Simulation summary

r2SCAN meta-GGA gives an In atom (bonded to 6 O; 3.59 Å from the defect) at interstitial H (charge -1; as H on metal; nearest metals Zn at 1.6 Å, In at 1.8 Å, Ga at 2.5 Å, Zn at 3.0 Å and In at 3.2 Å) in a-InGaZnO$_4$ model prepared by cooling at 270 K/ps (remark: not checked against measurements; a learned potential made the glass; usually not the lowest form at this charge; without the cell's charged background, about 0.2 eV higher per unit of positive charge; with the core hole its sign may differ) an In 1s XPS binding energy shift (initial-state approximation) referenced to the mean of all In sites in the defect-free film of -0.14 eV and a defect-induced initial-state shift in the In 1s binding energy of the same atom of -0.10 eV.